DFT results

When HoTe(100)/TiS₂(0001) is calculated with r2SCAN+rVV10, the minimum interfacial distance is 2.55 Å and the potential step due to the interface dipole is -2.51 eV.

When YB₄(100)/SrMg₂Sb₂(0001) is calculated with r2SCAN+rVV10, the minimum interfacial distance is 2.27 Å and the potential step due to the interface dipole is 0.20 eV.

When Im-3m Fe(110) on I-42m Zr3GeO8(103) is calculated with r2SCAN+rVV10, the minimum interfacial distance is 1.94 Å and the potential step due to the interface dipole is 0.48 eV.

When Pm-3m RuAl(100) on R-3m AgInO2(01-12) is calculated with r2SCAN+rVV10, the minimum interfacial distance is 1.99 Å and the potential step due to the interface dipole is -0.22 eV.

When V₃Sb(100)/SnO₂(100) is calculated with r2SCAN+rVV10, the minimum interfacial distance is 1.79 Å and the potential step due to the interface dipole is -2.47 eV.

When Ir(100)/InGaP₂(112) [zincblende (110)] is calculated with r2SCAN+rVV10, the minimum interfacial distance is 2.27 Å and the potential step due to the interface dipole is 1.44 eV.

When PdAs₂(111)/AgYTe₂(101) is calculated with r2SCAN+rVV10, the minimum interfacial distance is 2.70 Å and the potential step due to the interface dipole is -0.35 eV.

When Ru₂Si(100)/SbI₃(011̄2) is calculated with r2SCAN+rVV10, the minimum interfacial distance is 2.64 Å and the potential step due to the interface dipole is -0.41 eV.

When Dy(101̄1)/CaGa₂As₂(112̄0) is calculated with r2SCAN+rVV10, the minimum interfacial distance is 2.83 Å and the potential step due to the interface dipole is -0.35 eV.

When YGe₃(010)/AlSb(100) is calculated with r2SCAN+rVV10, the minimum interfacial distance is 2.62 Å and the potential step due to the interface dipole is -1.74 eV.

When Cu₂GeTe₃(121)/FeP₂(001) is calculated with r2SCAN+rVV10, the minimum interfacial distance is 2.33 Å and the potential step due to the interface dipole is -0.35 eV.

We ran r2SCAN+rVV10 on TbAs(100)/La₄Ti₃O₁₂(0001) and found that its minimum interfacial distance is 2.40 Å and its potential step due to the interface dipole is 1.84 eV.

We ran r2SCAN+rVV10 on Pd₇Se₂(001)/LaCuOSe(101) and found that its minimum interfacial distance is 2.15 Å and its potential step due to the interface dipole is 0.69 eV.

When P63/mmc AlTi4N3(0001) on Pnma NdRhO3(100) is calculated with r2SCAN+rVV10, the minimum interfacial distance is 1.92 Å and the potential step due to the interface dipole is 0.18 eV.

We ran r2SCAN+rVV10 on P6/mmm YSi2(10-10) on I-42d AgInTe2(001) and found that its minimum interfacial distance is 2.46 Å and its potential step due to the interface dipole is -0.72 eV.

We ran r2SCAN+rVV10 on NbRu(111)/KHoS₂(101̄4) and found that its minimum interfacial distance is 2.42 Å and its potential step due to the interface dipole is 1.50 eV.

We ran r2SCAN+rVV10 on I4/mmm Mn2Au(001) on Pnma BaCl2(100) and found that its minimum interfacial distance is 2.48 Å and its potential step due to the interface dipole is 0.34 eV.

When NbSe₂(0001)/6H SiC(0001)B is calculated with r2SCAN+rVV10, the minimum interfacial distance is 2.32 Å and the potential step due to the interface dipole is 0.77 eV.

We ran r2SCAN+rVV10 on P-6m2 MoP(0001) on P42/mnm MnO2(110) and found that its minimum interfacial distance is 1.89 Å and its potential step due to the interface dipole is -2.71 eV.

We ran r2SCAN+rVV10 on HoHg(100)/Mg₃NF₃(100) and found that its minimum interfacial distance is 2.32 Å and its potential step due to the interface dipole is 1.25 eV.

We ran r2SCAN+rVV10 on YRh₂(100)/Cu₂ZnGeS₄(001) and found that its minimum interfacial distance is 2.30 Å and its potential step due to the interface dipole is -1.61 eV.

We ran r2SCAN+rVV10 on Fd-3m LaNi2(100) on P42/nmc ZrO2(001) and found that its minimum interfacial distance is 2.04 Å and its potential step due to the interface dipole is -0.77 eV.

We ran r2SCAN+rVV10 on I4/m Nb5Se4(100) on F-43m SiC(110) and found that its minimum interfacial distance is 1.95 Å and its potential step due to the interface dipole is -0.95 eV.

When hexagonal NbN(101̄0)/BaPbO₃(121) is calculated with r2SCAN+rVV10, the minimum interfacial distance is 1.80 Å and the potential step due to the interface dipole is 0.34 eV.

We ran r2SCAN+rVV10 on Pm-3m TbHg(100) on F-43m AlAs(110) and found that its minimum interfacial distance is 2.73 Å and its potential step due to the interface dipole is -1.06 eV.

When CrB₄(100)/NbRuSb(110) is calculated with r2SCAN+rVV10, the minimum interfacial distance is 2.14 Å and the potential step due to the interface dipole is 0.61 eV.

We ran r2SCAN+rVV10 on P63/mmc Tm(10-10) on P63/mmc WSe2(0001) and found that its minimum interfacial distance is 2.69 Å and its potential step due to the interface dipole is -0.75 eV.

When Ir₂Si(001)/GeF₂(100) is calculated with r2SCAN+rVV10, the minimum interfacial distance is 1.67 Å and the potential step due to the interface dipole is 0.09 eV.

We ran r2SCAN+rVV10 on PtSi(100)/SiC₂N₄(111) and found that its minimum interfacial distance is 1.73 Å.

When hexagonal Co(0001)/InN(0001)A is calculated with r2SCAN+rVV10, the minimum interfacial distance is 1.83 Å and the potential step due to the interface dipole is 0.30 eV.

We ran r2SCAN+rVV10 on hexagonal Co(0001)/AlTaO₄(010) and found that its minimum interfacial distance is 2.03 Å and its potential step due to the interface dipole is 1.02 eV.

We ran r2SCAN+rVV10 on P63/mmc Zr2InN(0001) on Imma Zn2SnO4(010) [spinel (110)] and found that its minimum interfacial distance is 1.98 Å and its potential step due to the interface dipole is 0.47 eV.